First-principles data

Task: estimate the r2SCAN+D4 result for (PSCl3)(SCl3)(PCl6) [P3m1, #156].
Answer: ρ_calc 1.81 g/cm³ and E_compound − E_competing phases 153 meV per atom

Task: estimate the DFT (PBEsol) result for Na2AgAuS2 [Ibam, #72].
Answer: cell volume per atom 23.6 Å³/atom

Q: What does DFT (PBE) give for ZnSO4 [I-4]?
A: The total magnetic moment per atom is 0.00 μ_B/atom.

Task: estimate the r2SCAN meta-GGA result for CuTaS2 [P63mc].
Answer: ρ_calc 7.91 g/cm³, E_compound − E_competing phases 52 meV per atom and cohesive energy 5.35 eV per atom

Task: estimate the DFT (PBEsol) result for LaPt2O4 [I41/a, #88].
Answer: formation energy per atom -1.65 eV per atom

Q: What does r2SCAN+rVV10 give for Bi2OCl2F2(10-1) surface [C2/m, #12]?
A: The specific surface energy is 0.27 J/m2.

Q: What does r2SCAN+rVV10 give for CsInI2 [Amm2]?
A: The formation energy per atom is -1.12 eV per atom.

Task: estimate the r2SCAN meta-GGA result for CaGa2 [P63/mmc, #194].
Answer: B0 55 GPa

Q: What does DFT (PBE) give for CuHS [P212121]?
A: The formation energy per atom is -0.17 eV per atom.

Q: What does r2SCAN meta-GGA give for nickeline (NiAs)?
A: The ρ_calc is 7.87 g/cm³, the cohesive energy is 4.05 eV per atom and the D(EF) is 0.46 per eV per atom.
In the lab, it shows a density of 7.78 g/cm³ (nickeline, specific gravity).

Task: estimate the DFT (PBE) result for ZrTi2 [P63/mmc, #194].
Answer: cell volume per atom 19.5 Å³/atom

Task: estimate the DFT (PBE) result for Ir2Si [Fm-3m, #225].
Answer: total magnetic moment per atom 0.00 μ_B/atom